Sr₂Zn₂As₃ (C2/m) was studied in DD-r2SCANH with spin-orbit coupling, where its DD-r2SCANH minimum direct gap minus fundamental gap equals 0.05 eV. Within DD-r2SCANH with spin-orbit coupling, BaGa₂SiSe₆ (P1) is found to have a DD-r2SCANH minimum direct gap minus fundamental gap of 0.21 eV. Zr3SnO8 (P1) was studied in DD-r2SCANH with spin-orbit coupling, where its DD-r2SCANH minimum direct gap minus fundamental gap equals 0.02 eV. InAl₂N₃ (Cmc2₁) was studied in DD-r2SCANH with spin-orbit coupling, where its DD-r2SCANH minimum direct gap minus fundamental gap equals 0.00 eV. Within DD-r2SCANH with spin-orbit coupling, GeSi3O8 (P3221) is found to have a DD-r2SCANH minimum direct gap minus fundamental gap of 0.06 eV. Within DD-r2SCANH with spin-orbit coupling, Ag₂P₃ (C2/m) is found to have a DD-r2SCANH minimum direct gap minus fundamental gap of 0.54 eV. Ge4SeS3 (P-1) was studied in DD-r2SCANH with spin-orbit coupling, where its DD-r2SCANH minimum direct gap minus fundamental gap equals 0.00 eV. Within DD-r2SCANH with spin-orbit coupling, Ba₂HfS₄ (I4/mmm) is found to have a DD-r2SCANH minimum direct gap minus fundamental gap of 0.09 eV.